Formula; Space group; Case; Method; Remark; Result
fifth intermediate in the aqueous cleavage of the Si-O bond of Si(OSiH3)F2-OSiH3 (a cluster model of SiO2) by acid hydrolysis with H3O⁺; -; "3 further explicit waters, etchant at 1 mol/L, associative path; at this point: adduct"; B3LYP-D4/C-PCM; -; interatomic distance r(Si-O) for the bond to the departing group 1.887 Å
a-In-Ga-Zn-O (In:Ga:Zn = 10:1:1) containing an H_i defect; -; avg. over sites; DD-PBE0; "a learned potential made the glass; not checked against measurements; in r2SCAN it would probably ionise first at some sites"; lowest saddle-point energy relative to the initial site for one H hop between metals, q = -1 0.85 eV
clean GaN(10-10) surface; -; "surface Ga atom (bonded to 3 N, and to F of the adsorbate; level with the adsorbate-free surface's top heavy atom) beside reacted HF (split into F (on Ga) and H (on N)), adsorption density 1.01 nm⁻²"; PBEsol ΔSCF on r2SCAN+rVV10 geometries; "its lab check passed, but had no case like this; other products may be lower"; XPS chemical shift of Ga 2p3/2 from the substrate component 0.36 eV
bare Cu(111) versus amorphous SiO2 with 4.1 OH per nm²; -; "initial uptake of Hf(NO3)4 after the inhibitor aniline (100 Pa; a full layer wherever it stays), precursor at 10 Pa"; transition-state theory on optB88-vdW//r2SCAN+rVV10 (no better than guessing on published processes); "r2SCAN+rVV10 missed its lab check on sticking probabilities; first steps on ideal surfaces, not a film's selectivity; one patch of a glass that a learned potential made; the slab has a lower form; this approach missed its lab check on selectivity; uptake on Cu(111) is rough"; "log10 of the ratio of the uptake rate on Cu(111) to that on SiO2 at 250 °C 2.4; log10 of the ratio of the uptake rate on Cu(111) to that on SiO2 at 350 °C 3.0"
clean Si(100)-p(2×2) surface with asymmetric dimers; -; "surface Si atom (bonded to 3 Si, and to Al of the adsorbate; 0.2 Å below the adsorbate-free surface's top heavy atom) beside reacted AlMe2(OiPr) (split into C4H10AlO (on Si) and CH3 (on Si)), adsorption density 0.85 nm⁻²"; PBEsol ΔSCF on r2SCAN+rVV10 geometries; "its lab check passed, but had no case like this; other products may be lower"; "Si 2p3/2 core-electron binding energy (CEBE) from the adsorbate-free substrate's vacuum level on a scale anchored to one measured line 104.39 eV; XPS chemical shift of Si 2p3/2 from the substrate component 0.05 eV"
Au_5/Ge(100)-p(2×2), clean, asymmetric dimers; -; minimum-energy configuration found, non-reacted with the surface; DFT-PBEsol; "the same calculation in r2SCAN+rVV10 missed its lab check; may include a change of the surface itself; rests on an intact structure that is metastable against reacting with the surface"; "island binding energy per atom with respect to well-separated adatoms (> 0 if bound) 0.41 eV; binding energy of one atom to the rest of the adsorbed cluster, relative to an isolated adatom (positive if bound) 0.66 eV; ΔE per atom relative to bulk metal 0.34 eV; per-atom atomization energy of the supported cluster, to free atoms and the bare surface 3.39 eV; fragmentation energy into adsorbed clusters of 3 and 2 atoms 1.09 eV"
formation of the CHCl⁺/I⁻ ion pair in electron collisions with free CHClI molecules; -; -; r2SCAN-D4//ωB97X-D3(BJ); not checked against measurements; thermochemical threshold at 0 K 8.60 eV
the reaction Co(CH3CH(CH3)NC(CH2)NCH(CH3)CH3)* → Co* + CH3CH(CH3)NC(CH2)NCH(CH3)CH3* on Si-terminated CoSi2(111); -; -; harmonic transition-state theory on optB88-vdW//rev-vdW-DF2; "the same calculation in rev-vdW-DF2 missed its lab check on barriers; the saddle has no imaginary mode on a rigid slab; DFT didn't follow the whole path; the saddle is mainly another motion than the bond's breaking"; "log10(k1/s⁻¹), forward step, T = 200 °C 1.3; log10(k1/s⁻¹), forward step, T = 300 °C 3.4; log10(k1/s⁻¹), forward step, T = 400 °C 4.8; log10 of the reverse rate constant in s⁻¹ at 300 °C, per site at unit coverages 1.5"
an adlayer of CH3C on Si-terminated ZrSi2(021) (axes c < a < b); -; 0.92 nm² cell; r2SCAN+rVV10//rev-vdW-DF2; "not checked against measurements; the surface itself rearranges"; "E_f per adsorbate at 8.7 nm⁻² (average, referenced to CH4(g) and H2(g)) 2.48 eV; E_f per adsorbate at 9.8 nm⁻² (average, referenced to CH4(g) and H2(g)) 2.64 eV"
a (110) superlattice of rock-salt MgO and BeO; -; 5 and 1 cation planes in turn, stress-free, space group Pm, pseudocubic axes a ≤ b, single domain at 0 K and fixed strain; DFT (LDA); "not checked against measurements; r2SCAN+rVV10 misses the rise in permittivity seen in real (Be,Mg)O films"; "static relative permittivity εr (lowest principal value) 8.66; second-largest eigenvalue of the total (electronic + ionic) dielectric tensor 9.03; max. principal static k-value 10.1"
polar orthorhombic (Pca21) HfO2 with Ca on 3.12% of the cation sites and compensating vacancies on 1.56% of the O sites; -; (111) film at -2% biaxial strain, one quasi-random Hf31CaO63 cell, lowest unconstrained path found for polarization reversal in 32 formula units; HSE06 on r2SCAN+rVV10 geometries; -; theoretical bandgap energy (at the transition state) 5.4 eV
3R-MoS2; -; La at the Mo position; DFT-HSE06; "a lower state may be missing; not checked against measurements"; maximum stable charge state 0.00 e
the gas-phase reaction La(acac)3 + H2O → La(OH)(acac)2 + Hacac; -; acac: acetylacetonato; PBE0-D3(BJ); not checked against measurements; "reaction enthalpy ΔHr at T = 298 K 76.4 kJ/mol; reaction entropy at 298 K and 1 bar 51 J/(mol K)"
low-density amorphous InGaZnO4 (5.24 g/cm³); -; "In atom (neighbours O at 2.11, 2.12, 2.14, 2.17 and 2.18 Å; nearest metal Zn at 3.02 Å; 3.35 Å from the defect) at interstitial H (charge 0; as H on metal; nearest metals Zn at 1.7 Å, Zn at 2.3 Å, Zn at 2.9 Å, Ga at 3.1 Å and In at 3.4 Å)"; LAK on r2SCAN geometries; "a learned potential made the glass; the isotropic part lacks core polarization; this form is never the stable one in HSE06"; "¹¹⁵In hyperfine tensor average (Axx + Ayy + Azz)/3 -33.3 MHz; A_min(¹¹⁵In) (hyperfine principal value of smallest magnitude) -32.5 MHz; principal value of A(¹¹⁵In) with the second-largest magnitude -32.7 MHz; ¹¹⁵In hyperfine coupling tensor principal component (largest in magnitude) -34.6 MHz"
HF adsorbed on the Mo/N-terminated (001) surface of β-Mo2N; -; -; optB88-vdW//rev-vdW-DF2; the same calculation in rev-vdW-DF2 missed its lab check on binding energies; "ΔG_ads (harmonic approximation, 200 °C, 10 Pa) 0.49 eV; ΔG_ads (harmonic approximation, 300 °C, 10 Pa) 0.70 eV; ΔG_ads (harmonic approximation, 400 °C, 10 Pa) 0.90 eV"
amorphous In2O3; -; "In atom (with a share of the trapped electrons; neighbours O at 2.07, 2.12, 2.20, 2.39 and 2.51 Å; nearest metal In at 2.87 Å; 1.84 Å from the defect) at an O vacancy (charge 0; the missing O was bonded to 4 In; nearest metals In at 1.6 Å, In at 1.8 Å, In at 2.2 Å, In at 2.5 Å and In at 3.6 Å)"; HSE06 ΔSCF on r2SCAN geometries; "not checked against measurements; a learned potential made the glass"; In 3d binding energy relative to the average for indium in the defect-free film -0.28 eV
3C-SiC; -; B at the C position; DFT-r2SCAN; -; Bader charge of the B atom in charge state -1 -2.93 e
aqueous cleavage of the Ga-O bond of [Ga(H2O)5-OH2]³⁺ by water; -; +3 explicit H2O, pure H2O, H2O exchange; ωB97M-V/SMD//B3LYP-D4; "this method missed its lab check; continuum solvation is poor at so high a charge; ωB97M-V's barriers on metals are below measured ones"; "Gibbs free energy barrier at 25 °C (largest rise from the reactants or any preceding minimum) 52.5 kJ/mol; log10 of the pseudo-first-order Eyring rate constant per bond in s⁻¹ at 25 °C in pure water 3.6"
TiI4 + H2O2 → Ti(OOH)I3 + HI (gas-phase protonolysis); -; -; PBE0-D3(BJ)//ωB97X-D3(BJ); the same calculation in ωB97M-V missed its lab check on activation energies; enthalpy of activation at 298 K (singlet pathway, from separated reactants) 0.0 kJ/mol
formation of the Ru(CO)⁺/Cl⁻ ion pair in electron collisions with free RuCl(CO) molecules; -; -; CCSD(T)//ωB97X-D3(BJ); "not checked against measurements; a ground state's spin is unsure"; thermochemical threshold at 0 K 7.64 eV
alpha-quartz SiO2; P3_221, no. 154; Au at an interstitial site, spin magnetic moments of 1 and 0 μB in charge states 0 and -1, respectively, metastable in charge state 0; HISS; "one charge is never the lowest (negative U); such values missed their lab check"; "photon energy of vertical emission on electron capture at charge 0, if radiative 3.97 eV; vertical absorption energy for exciting an electron from the defect at charge -1 to the conduction band 6.08 eV; vertical photoluminescence energy for hole capture at charge -1 2.90 eV; vertical photoionisation energy for hole release from charge state 0 5.00 eV"
wurtzite AlN; -; Li–H defect pair (Li_Al–H_i), charge 0, Cs but nearly C3v symmetry, atom: the defect's Li, with 1 H, 4 N and 3 Al as neighbours; DFT-r2SCAN; -; "ωE (stiffest axis, all other atoms clamped) 587 cm⁻¹; Einstein wavenumber along the intermediate principal axis (all other atoms fixed) 467 cm⁻¹; Einstein-oscillator wavenumber ν̃_E for one atom vibrating along its axis of smallest force constant in an otherwise rigid lattice 416 cm⁻¹"
proton dissociation step [Ga(C2H7NO)(H2O)4]^3+ <=> [Ga(C2H7NO)(OH)(H2O)3]^2+ + H^+ in water; -; ligand, in any protonation state: ethanolamine; ωB97M-V/C-PCM//B3LYP-D4 with no outer waters and a literature proton hydration energy; the same calculation in ωB97M-V/SMD missed its lab check; acid dissociation constant (pKa) at 25 °C -10.3
fluorine on nitrogen's site in a stack of monoclinic ZrO2(010) sandwiched between TiN(001) electrodes with 5.5 more oxygen atoms per nm²; -; interface 1, electrode-side interfacial plane, coordination 5 Ti, 9.2×10^13 cm^-2; DFT-PBEsol; "one site in one model; not checked against measurements"; E_f(EF,electrode) relative to molecular F2 and molecular N2 -2.29 eV